Computed values

Within r2SCAN meta-GGA, Sn2Nb2O7 [C2/m, #12] is found to have an enthalpy of formation of -2.3 eV/atom.

Within r2SCAN meta-GGA, a neutral N vacancy in K2W7N12 [P-31m, #162] is found to have a change in total cell magnetization due to one vacancy of 0.00 μ_B.

NiAs-type cobalt monoantimonide [P6_3/mmc, #194] was studied in r2SCAN meta-GGA, where its G equals 75 GPa and its elastic modulus equals 185 GPa.

Within r2SCAN meta-GGA, Sc2Th2O7 [Fd-3m, #227] is found to have a volume of 14 Å^3/atom.

Within GGA-PBEsol, the (111) surface of MnP-type NiSi [Pnma] (no spin) is found to have a surface energy per unit area of 1.9 J m⁻².

Within the study of adsorption in HSE06+D4 (starting from r2SCAN's structures), the (001) surface of Cu3Te2 [P21/m] is found to have a HSE06-D4 E_ad of H of 0.67 eV, an adsorption energy E_ads of CO calculated using HSE06 with the D4 dispersion correction of -0.46 eV and an E_ads(H) − E_ads(CO) (HSE06+D4) of 1.12 eV.

Within r2SCAN+rVV10, HfZrSe2S2 [P3m1, #156] is found to have an enthalpy of formation of -1.7 eV/atom.

Within r2SCAN meta-GGA, P3O6N [P-62c, #190] is found to have a ρ of 2.97 g/cm^3, an E_hull (compound itself excluded from the hull) of 106 meV/atom and a cohesive energy of the solid of 4.94 eV/atom.

CuBe3AlO5 [R3m, #160] was studied in r2SCAN meta-GGA, where its volume equals 8 Å^3/atom.

Within r2SCAN meta-GGA, CdAl3SiP5 [P21] is found to have a bulk modulus K of 87 GPa.

Within r2SCAN meta-GGA, a (001)-oriented BaBeHF3 surface [Pnma, #62] is found to have an ionisation energy of 6.3 eV.

Within r2SCAN+rVV10, titanium diantimonide (TiSb2) [I4/mcm, #140] is found to have an enthalpy of formation of -0.5 eV/atom.